ScHfOs2 [No. 225] / PBEsol / shear modulus 103 GPa / Young's modulus 266 GPa
RbTi5O8 [No. 12] / r2SCAN / shear modulus 70 GPa / Young's modulus 175 GPa
BiScO4 [No. 13] / r2SCAN+rVV10 / shear modulus 36 GPa / Young's modulus 100 GPa
MgInGaTe4 [No. 82] / r2SCAN+rVV10 / shear modulus 16 GPa / Young's modulus 42 GPa
Ba20Bi3Sc8O28 [Pmmm] / r2SCAN / shear modulus 36 GPa / Young's modulus 93 GPa
Hf2In [No. 194] / r2SCAN / shear modulus 59.2 GPa / Young's modulus 149 GPa
TbSnGe [No. 63] / r2SCAN / shear modulus 46 GPa / Young's modulus 114 GPa
TiNiPd2 [No. 63] / r2SCAN / shear modulus 93 GPa / Young's modulus 242 GPa
Hf3GaSi2 [No. 63] / r2SCAN / shear modulus 92 GPa / Young's modulus 230 GPa
AgSO4 [C2/c] / r2SCAN / shear modulus 14 GPa / Young's modulus 35 GPa
Ni14CuZn5N4 [No. 83] / r2SCAN / shear modulus 65 GPa / Young's modulus 176 GPa
Co6Ir2Ga7Al2 [No. 164] / PBEsol / shear modulus 81 GPa / Young's modulus 213 GPa